First-principles data

wurtzite BP in P6₃mc, no. 186, neutral vacant B site (Va(B)), 36-atom cell, B-rich by r2SCAN meta-GGA => formation enthalpy 4.1 eV
Ga3AlNP3 in P3m1, neutral Ga-on-Al antisite, 32-atom cell, from the pure elements by HSE06 hybrid DFT (remark: doubtful: it includes the strain energy of another functional's geometry) => formation enthalpy 0.5 eV
Rh2 Ru1 in P3̄m1, no. 164, neutral H at an interstitial site (Hᵢ), 27-atom cell, Ru-rich by DFT-LDA (remark: doubtful: it includes the strain energy of another functional's geometry) => formation enthalpy -0.3 eV
Al2 Ga1 In1 N4 in I4̄2m, no. 121, neutral vacant Al site (Va(Al)), 32-atom cell, from the pure elements by DFT (PBEsol) => formation enthalpy 9.0 eV
H16 Mg7 Ti1 in Fm3̄m, no. 225, neutral vacant Mg site (Va(Mg)) (site 1 of 2), 24-atom cell, from the pure elements by HSE06 hybrid DFT (remark: doubtful: it includes the strain energy of another functional's geometry) => formation enthalpy 2.2 eV
Br6 K2 V1 in Fm3̄m, no. 225, neutral vacant vanadium site (Va(V)), 36-atom cell, from the pure elements by r2SCAN meta-GGA (remark: doubtful) => formation enthalpy 7.9 eV
Si1 Te2 in C2/c, no. 15, neutral Li at an interstitial site (Liᵢ), 36-atom cell, Te-rich by HSE06+D3(BJ) (remark: doubtful: it includes the strain energy of another functional's geometry) => formation enthalpy -1.2 eV
Sn1 Ta2 V3 in P6₃/mmc, no. 194, neutral Ta on the Sn site (Ta(Sn)), 36-atom cell, from the pure elements by DFT (PBEsol) => formation enthalpy -0.3 eV